Calculated properties

LiSrLaHf3O9 (space group P3m1) by SevenNet-0 (machine-learned potential) => volume 14.1 Å³/atom
ordered Ga0.5Al0.5As (space group P3m1) by MACE-MPA-0+D3(BJ) (machine-learned potential) => shear modulus (Hill average) 33.39 GPa, Young's modulus (Hill average) 88.24 GPa, elastic constant C11 130.1 GPa, elastic constant C12 65.61 GPa, elastic constant C13 46.93 GPa, elastic constant C33 162.8 GPa